{"compound": "a-InGaZnO4 obtained at a quenching rate of 3 K ps⁻¹", "system": "O atom (bonded to 2 Ga and 2 Zn; 2.98 Å from the defect) at interstitial H (charge -1; as H on metal; nearest metals Zn at 1.6 Å, Zn at 1.8 Å, Ga at 3.0 Å, Zn at 3.4 Å and Zn at 3.4 Å)", "method": "HSE06 on r2SCAN geometries", "remark": "such values missed their lab check; a learned potential made the glass; usually not the lowest form at this charge; includes a lasting rearrangement of the glass", "NQCC C_Q for ¹⁷O [MHz]": 3.42}